[r2SCAN] BiB3O6 [C2/c], without spin polarization: E_form = -2.27 eV/atom
[r2SCAN] RaBaI2F2 [P4mm]: E_form = -3.17 eV/atom